Simulation summary

## missing O atom near the interface of a SiO2 film on Si(001), distance from interface 1 into the amorphous SiO2: 1.1 Å
TASK results
remark: one site in one model; one charge is only metastable; the same calculation in HSE06 missed its lab check
transition level above valence band of Si (+2/0): -0.96 eV
transition level above valence band of Si (+1/0): -2.02 eV